{"formula": "Ti4AgAl5", "sg": "P4/mmm", "xc": "PBEsol", "lowest optical phonon at the zone centre (negative if imaginary) [cm⁻¹]": 64.80}
{"formula": "CdO", "sg": "Pm-3n", "case": "neutral O monovacancy, 24-atom cell, Cd-rich growth conditions", "xc": "PBEsol", "formation energy [eV]": 0.62}
{"formula": "LaZnAl", "sg": "P4/nmm", "xc": "LDA", "density of states within about 0.4 eV of the Fermi level [states/eV per atom]": 0.798}
{"formula": "YbCuSb2", "case": "film, in (100) orientation,, thickness of about 13 Å, with substitution of the outermost Yb by Lu", "xc": "r2SCAN", "work function [eV]": 4.30}
{"formula": "Cu2PdCo4Ni", "sg": "P4/mmm", "xc": "v2-sregTM", "density of states within about 0.4 eV of the Fermi level [states/eV per atom]": 0.942, "spin polarisation near the Fermi level [%]": -66.24, "largest spin moment on one atom [μB]": 1.845}
{"formula": "BaYZn2Ge2", "case": "film, in (11-20) orientation,, film thickness ~8 Å, plane indexed on the ordered lattice, Hg replacing the outermost Zn atoms", "xc": "HSE06", "work function [eV]": 3.86}
{"formula": "Y5IrZn4", "sg": "P4/mmm", "case": "(110) facet, 4.9 Å thick film", "xc": "SevenNet-l3i5 (machine-learned potential)", "surface energy [J/m²]": 0.68}
{"formula": "Na2TlPS4", "sg": "I-42m", "case": "(100) surface, 10.6 Å film", "xc": "SOGGA", "electron affinity [eV]": 3.02}
{"formula": "Fe2Al", "sg": "I41/amd", "xc": "r2SCAN", "lowest optical phonon at the zone centre (negative if imaginary) [cm⁻¹]": 113.1}
{"formula": "FePt4Ni4", "sg": "I4/mmm", "case": "neutral Pt monovacancy, 27-atom simulation cell", "xc": "r2SCAN", "density of states within about 0.4 eV of the Fermi level [states/eV per atom]": 0.753, "spin polarisation near the Fermi level [%]": -50.33, "net spin moment of the cell [μB]": 23.19, "largest spin moment on one atom [μB]": 3.392}
{"formula": "Ca5Ge3", "sg": "I4/mcm", "xc": "LDA", "density of states within about 0.4 eV of the Fermi level [states/eV per atom]": 0.531}
{"formula": "MgLaCoAl2", "sg": "P4/mmm", "case": "Cu dopant on a Co site, sublattice concentration 1/8", "xc": "r2SCAN+rVV10", "density of states within about 0.4 eV of the Fermi level [states/eV per atom]": 0.399}
{"formula": "ordered Ir2RhCoAl3.5Ga0.5", "sg": "R-3m", "case": "distant dopant pair", "xc": "TM", "remark": "doubtful", "density of states within about 0.4 eV of the Fermi level [states/eV per atom]": 0.381}
{"formula": "Ti4MoCo3", "sg": "P4/mmm", "case": "(110) surface, 4.3 Å film", "xc": "HSE06", "calculated band gap [eV]": 0.00}
{"formula": "SnHg3S4", "sg": "I-42m", "case": "(100) facet, 15.0 Å thick film", "xc": "r2SCAN", "surface energy [J/m²]": 0.22}
{"formula": "ordered CdSe0.5Te0.5", "sg": "P3m1", "case": "Mg dopant on a Cd site (next to 1 Se and 3 Te), sublattice concentration 1/16", "xc": "MACE-MPA-0+D3(BJ) (machine-learned potential)", "substitution energy [eV]": -1.01}